First-principles data

GW (G0W0@PBE) gives SnGe3Se4 (space group Pm) ([010] axis strained uniaxially by +1.5%) a theoretical electronic band gap of 0.85 eV.